Simulation summary

Crystal & Space group & Case & Method & Remark & Result \\
\hline
clean (001) face of TiSi$_2$ in the C54 structure & - & C atom (in C3H9Si; bonded to 3 H and Si; one of 2 alike) of reacted SiMe3Cl (split into C3H9Si (on Si and Ti) and Cl (on Ti)), coverage 0.64 per nm² & PBEsol ΔSCF on r²SCAN+rVV10 geometries & its lab check passed, but had no case like this; the thin slab distorts; the surface is metastable, as it has a lower form; other products may be lower & Fermi-referenced C 1s XPS binding energy calibrated to a single measured peak 284.40 eV \\
gas-phase reaction Al(N(CH3)2)(CH3)2 → Al(N(CH3)2)(CH3) + CH3 & - & - & rev-vdW-DF2//PBE0-D3(BJ) & not checked against measurements & heat of reaction, ΔH, at 298 K 331.3 kJ mol⁻¹ \\
hydroxylated wurtzite ZnO(0001), with 5.6 bridging OH per nm² & - & surface O atom (bonded to 2 H and Zn; donating an H bond to O, donating an H bond to S; 0.6 Å above the adsorbate-free surface's top heavy atom) beside reacted EtSH (split into C2H5S (on Zn) and H (on O)), coverage 0.92 per nm² & r²SCAN ΔSCF on r²SCAN+rVV10 geometries & its lab check passed, but had no case like this; the slab has an unscreened polarization field; other products may be lower & final-state term of ΔE$_B$(O 1s) relative to the substrate peak 1.57 eV \\
Si–Si bond cleavage in the silicon cluster model Si(SiH$_3$)F$_2$-SiH$_3$ by HF with HCl in aqueous solution & - & 3 further explicit waters, etchant at 1 mol/L, its parts already together, associative path & PBE0-D3(BJ)/SMD//B3LYP-D4 & this method missed its lab check & Gibbs energy change ΔG for forming the prereaction complex from the separated reactants at 25 °C 24.8 kJ mol⁻¹; activation free energy ΔG‡ from the isolated reactants to TS1 at 25 °C (H transfer with formation of the Si-F bond) 49.9 kJ mol⁻¹; ΔG(INT) vs. separated reactants (adduct, 25 °C) 45.0 kJ mol⁻¹; ΔG‡ measured from the separated reactants at 25 °C (TS2: Si–Si scission and H transfer) 111.5 kJ mol⁻¹; Gibbs energy ΔG of the post-reactive complex relative to the reactants at infinite separation (25 °C) -75.4 kJ mol⁻¹ \\
SiO2 on Si(001) under 1.5% biaxial tension & - & Si atom (bonded to 1 H at 1.68 Å and 4 Si at 2.35 to 2.51 Å; bonded to the added H; 7.8 Å into the Si from the interface) at interstitial H (charge -1; 8.8 Å into the Si from the interface) in a stack & HSE06 ΔSCF & atoms' shifts narrowly missed their lab check; one small model of the interface; the frozen core made Si's shifts 12% too large in test molecules & silicon 2p core-electron binding energy relative to its average inside the Si with the defect absent -0.49 eV \\
the reaction CCHCO* → CHC* + CO* on Ir(111) & - & - & harmonic transition-state theory on RPBE//rev-vdW-DF2 & - & log₁₀ of the forward rate constant k$_f$ (s⁻¹) at 200 °C 6.9; log₁₀ of the forward rate constant k$_f$ (s⁻¹) at 300 °C 8.1; log₁₀ of the forward rate constant k$_f$ (s⁻¹) at 400 °C 9.0; log10 of the site-normalized backward rate constant in s⁻¹ at unit coverages, 300 °C 2.2 \\
[Mn(C$_6$H$_5$N$_3$)(H$_2$O)$_5$]²⁺ in aqueous solution & - & octahedral, sextet, ligand bound by 1 ring N, protonated at ring N; ligand, in any protonation state: benzotriazole & B3LYP-D4/C-PCM with no outer waters & - & d(Mn–N_ring) 2.215 Å; shortest Mn–O(aqua) bond length 2.214 Å; longest Mn–water bond distance 2.234 Å \\
H loss from adsorbed cyclo[CCCHCHCH] to give adsorbed cyclo[CCCCHCH] and adsorbed H on Sc/Si-terminated ScSi(010) (axes ordered c < a < b) & - & - & RPBE//rev-vdW-DF2 & not checked against measurements & reaction energy relative to isolated adsorbed species, without coadsorbate interactions 0.27 eV \\
Os & P6$_3$/mmc & unsupported (11-20) film with a thickness of 0.69 nm, made, 5 atomic layers & RPBE on rescaled r²SCAN geometries & not checked against measurements & formation energy per atom relative to the parent bulk crystal at 0 K 0.971 eV atom⁻¹; excess energy per unit nominal surface area at 0 K 3.73 J m-2 \\
amorphous In-Ga mixed oxide with a molar In-to-Ga ratio of 1:1 & - & Ga atom (bonded to 5 O; 3.95 Å from the defect) at interstitial H (charge +1; as a hydroxyl; nearest metals In at 2.7 Å, In at 2.7 Å, In at 2.7 Å, Ga at 3.0 Å and In at 3.3 Å) & r2SCAN meta-GGA & not checked against measurements; a learned potential made the glass; without the cell's charged background, about 0.2 eV higher per unit of positive charge; with the core hole its sign may differ & Ga 1s XPS binding energy shift (initial-state approximation) referenced to the mean of all Ga sites in the defect-free film -0.35 eV; Ga 1s binding energy shift without final-state effects, relative to the same atom in the absence of the defect -0.20 eV \\
a-Al$_2$O$_3$ slab with 7.2 surface OH per nm² & - & Mo(CO)6 adsorbed on a full inhibitor layer of 1-octanethiol (bound by OctSH + OH* → C8H17S* + H2O; 4.5 per nm²), less one molecule per cell,, 1.11 nm² cell & transition-state theory on r²SCAN+rVV10 & not checked against measurements; one patch of a glass that a learned potential made; the slab has a lower form; with estimated vibrations & k$_B$ T² d ln k$_{des}$/dT for molecular desorption at 250 °C 0.37 eV; log10(A$_{des}$ / s⁻¹) for molecular desorption at 250 °C 16.4; log10 of the first-order rate constant for molecular desorption in s⁻¹ at 150 °C 12.0; log10 of the first-order rate constant for molecular desorption in s⁻¹ at 250 °C 12.9 \\
indium aluminum nitride InAl$_7$N$_8$ & Cm & P interstitial, an ordered alloy & DD-RSH-CAM & a lower state may be missing; this method missed its lab check on levels & full width at half maximum of the emission band at 300 K for electron capture at charge +1 0.62 eV \\
Heusler AlCu$_2$Zr & - & r2SCAN structure & PBEsol + Boltzmann transport with a constant relaxation time & the same calculation in r2SCAN missed its lab check on Hall coefficients for a constant mean free path & ordinary R$_H$ at 295 K (low-field limit, negative if electron-like) -2.27 ×10⁻¹⁰ m³/C \\
bixbyite In2O3 & Ia-3 & Bi on In's site, on the 24d site with 6 O neighbours at a mean 2.19 Å & r2SCAN meta-GGA & - & nearest-neighbour Bi–O distance, charge state +2 2.10 Å; Bi off-site displacement, q = +2 0.02 Å; nearest-neighbour Bi–O distance, charge state +1 2.19 Å; Bi off-site displacement, q = +1 0.00 Å; nearest-neighbour Bi–O distance, charge state 0 2.26 Å; Bi off-site displacement, q = 0 0.02 Å \\
amorphous SiO$_2$ surface with OH at an areal density of 4.1 nm⁻² & - & B atom (bonded to 3 Cl, and to O of the surface) of intact adsorbed BCl3, coverage 0.69 per nm² & r²SCAN ΔSCF on r²SCAN+rVV10 geometries & not checked against measurements; one small patch, and a learned potential made the glass; the surface is metastable, as it has a lower form & ΔE$_B$(B 1s) relative to B bound to 3 Cl in BCl$_3$(g) -0.87 eV; initial-state contribution to the B 1s core-level shift relative to B bonded to 3 Cl in gas-phase BCl$_3$ -0.06 eV; B 1s BE shift due to final-state effects, referenced to B with 3 bonded Cl neighbors in BCl$_3$ vapor -0.81 eV \\
wurtzite Al$_{0.67}$Sc$_{0.33}$N in which Be replaces 4.17% of the cations and O replaces 4.17% of the anions & - & stress-free, one quasi-random Al30Sc16Be2N46O2 cell, single domain & r²SCAN+rVV10 & this method missed its lab check & piezo coefficient d33 23.0 pm/V; piezo coefficient d31 -8.2 pm/V; piezo coefficient d15 -2.2 pm/V; clamped-film piezoelectric coefficient d33,f along c 12.88 pm/V \\
gas-phase EI fragmentation Lu(OH) + e⁻ → [OH]⁺ + Lu + 2e⁻ & - & - & r²SCAN-D4//ωB97X-D3(BJ) & not checked against measurements; an atom's spin-orbit lowering may be too small & thermochemical threshold at 0 K 18.81 eV \\
gaseous Se(CF3) & - & name: (trifluoromethyl)selenium & ωB97M-V//ωB97X-D3(BJ) & - & positive-ion energy change on relaxing from the neutral's geometry -0.23 eV; change in anion energy upon geometry optimization from the neutral structure -0.17 eV \\
amorphous hydrogenated silicon carbonitride (a-SiCN:H) containing 39 at.% hydrogen (Si$_{36}$N$_{22}$C$_{28}$H$_{54}$ model) & - & reaction Si-CH3 + HF → Si-F + CH4 of one molecule with one Si-CH3 bond, lowest found in a search over such bonds & r²SCAN on r²SCAN+rVV10 geometries & the same calculation in r2SCAN+rVV10 missed its lab check on reaction energies; the glass is a bond-switching model & net reaction energy (zero at infinitely separated molecule and glass, byproduct evolved as free gas, exothermic negative) -2.37 eV \\
gas-phase oxidative addition Mo(CH2CHCH2)Cp(CO) + SiH2Cl2 → MoH(CH2CHCH2)(SiHCl2)Cp(CO) & - & - & PW6B95-D3(BJ)//ωB97X-D3(BJ) & the same calculation in ωB97M-V missed its lab check on activation energies & enthalpy of the singlet transition state for step 2 of 2 relative to the separated reactants at 298 K -1.5 kJ mol⁻¹ \\
low-density a-InGaZnO$_4$ (ρ = 5.24 g/cm³) & - & O atom (bonded to 2 In and 2 Zn; 3.41 Å from the defect) at an O vacancy (charge +2; the missing O was bonded to 2 In, 1 Ga and 1 Zn; nearest metals Zn at 1.9 Å, Ga at 2.0 Å, In at 2.3 Å, In at 3.1 Å and In at 3.6 Å) & LAK on r²SCAN geometries & such values missed their lab check; a learned potential made the glass; includes a lasting rearrangement of the glass & C_Q (e²qQ/h) of ¹⁷O -1.57 MHz \\
CH$_2$CNH adsorbed on NiSi(111) exposing both Ni and Si atoms & - & - & detailed balance with unit sticking on r²SCAN+rVV10//rev-vdW-DF2 & the same calculation in rev-vdW-DF2 missed its lab check on binding energies & log10 of the desorption rate constant in s⁻¹ at 200 °C -11.9; log10 of the desorption rate constant in s⁻¹ at 300 °C -6.5; log10 of the desorption rate constant in s⁻¹ at 400 °C -2.8 \\
gas-phase reaction Si(CH2Ph)F3 → SiF3 + CH2Ph & - & - & CCSD(T)//PBE0-D3(BJ) & - & bond dissociation enthalpy, ΔH_298 365.7 kJ mol⁻¹ \\
gaseous GaMe2(SMe) & - & name: (methanethiolato)dimethylgallium & binary-encounter-Bethe (BEB) theory on Hartree-Fock orbitals with an ωB97M-V threshold & not checked against measurements & rate coefficient for ionization by electron impact (Maxwell–Boltzmann distribution, k_BT_e = 2 eV) 5.6e-16 m³/s; rate coefficient for ionization by electron impact (Maxwell–Boltzmann distribution, k_BT_e = 3 eV) 4e-15 m³/s; rate coefficient for ionization by electron impact (Maxwell–Boltzmann distribution, k_BT_e = 5 eV) 2.4e-14 m³/s; rate coefficient for ionization by electron impact (Maxwell–Boltzmann distribution, k_BT_e = 10 eV) 1.2e-13 m³/s \\
hexagonal wurtzite ZnO with 2.08% anion-site Se doping & - & stress-free, Zn48O47Se cell & DFT-LDA & not checked against measurements & lattice constant a 3.201 Å; cell length c 5.177 Å \\
pre-reaction complex of the gas-phase protolysis ZrF$_4$ + N$_2$H$_4$ → Zr(NH$_2$NH)F$_3$ + HF & - & singlet & PW6B95-D3(BJ)//ωB97X-D3(BJ) & not checked against measurements & enthalpy change from the free reactants at 298 K -94.5 kJ mol⁻¹ \\
a-HfO$_2$ slab with 6.7 surface OH per nm² & - & reaction O-H* + Hf(MeCp)2Me(OMe) → O-Hf(MeCp)2Me* + MeOH (Hf(MeCp)2Me(OMe) = methoxo(methyl)bis(methylcyclopentadienyl)hafnium) at a full inhibitor layer of bis(dimethylamino)dimethylsilane (bound by SiMe2(NMe2)2 + H* → SiC4H12N* + C2H7N; 1.7 per nm²), less one molecule per cell,, 1.19 nm² cell, gas at 10 Pa & transition-state theory on rev-vdW-DF2//r²SCAN+rVV10 & not checked against measurements; one patch of a glass that a learned potential made; with estimated vibrations & k$_B$ T² d ln k/dT for the reaction from the adsorbed state at 250 °C 1.10 eV; decadic logarithm of the rate coefficient in s⁻¹ for reaction out of the adsorbed state at 250 °C -0.8; log10 of the reaction probability at 250 °C -8.8 \\
beta-Ga$_2$O$_3$ & - & Er dopant on a Ga site, octahedral Ga site, neutral, 1e20 defects/cm³ & HSE06 (partly with r²SCAN force constants) + T-matrix and Boltzmann transport & the same calculation in r2SCAN missed its lab check & average defect scattering rate of 1.5 THz phonons from mass contrast alone 1.2 ns⁻¹; average defect scattering rate of 2 THz phonons from mass contrast alone 6.3 ns⁻¹; average defect scattering rate of 3 THz phonons from mass contrast alone 70 ns⁻¹; average defect scattering rate of 4 THz phonons from mass contrast alone 53 ns⁻¹; average defect scattering rate of 6 THz phonons from mass contrast alone 25 ns⁻¹ \\
4H-CSi & P6$_3$mc & complex of the O interstitial and a P dopant on a Si site, 4H polytype, charge 0, spin 1/2, on the hexagonal site of Si, about Cs symmetry & DD-PBE0 on HSE06 geometries & this charge is never the stable one & total spin population on the C atoms 0.34 electrons; total spin population on the O atoms 0.02 electrons; total spin population on the P atoms 0.29 electrons; total spin population on the Si atoms 0.35 electrons \\
a-InGaZnO (In:Ga:Zn = 1:3:2) & - & Ga atom (bonded to 4 O; 3.06 Å from the defect) at an O vacancy holding two H (charge +2; as one H on metal and a hydroxyl; the missing O was bonded to 2 Ga and 1 Zn; nearest metals Ga at 1.7 Å, Zn at 1.9 Å, Ga at 2.5 Å, Ga at 3.1 Å and In at 3.5 Å) & r2SCAN meta-GGA & such values missed their lab check; a learned potential made the glass & ⁷¹Ga QCC (C_Q) 12.9 MHz; asymmetry parameter of the nuclear quadrupole interaction 0.53 \\
BH2F adsorbed on W(110) & - & - & rev-vdW-DF2 & this method missed its lab check on binding energies & ΔG of adsorption at 200 °C and a pressure of 10 Pa, harmonic adsorbate model -0.99 eV; ΔG of adsorption at 300 °C and a pressure of 10 Pa, harmonic adsorbate model -0.73 eV; ΔG of adsorption at 400 °C and a pressure of 10 Pa, harmonic adsorbate model -0.48 eV \\
reaction RhCp(CO)2(g) + 5 (CH3)2NNH2(g) → Rh(s) + 5 CH3NCH2(g) + 5 HCN(g) + 2 CO(g) + 15/2 H2(g) & - & - & optB88-vdW//rev-vdW-DF2 & this method missed its lab check, putting depositions too far uphill & reaction energy (electronic) 9.13 eV; ΔG$_{rxn}$ (200 °C, each gas at 1 bar) -2.59 eV; ΔG$_{rxn}$ (300 °C, each gas at 1 bar) -4.55 eV; ΔG$_{rxn}$ (400 °C, each gas at 1 bar) -6.52 eV \\